DFT results

V5W7 (space group C2/m)
functional: DFT-r2SCAN
L*: 79
CIELAB red-green coordinate a*: 2
color parameter b*: 0.00
chroma C*: 2

LaNi2In3 (space group P6/mmm)
functional: DFT-r2SCAN
worst-axis ρ0λ: 29.0 ×10⁻¹⁶ Ω m²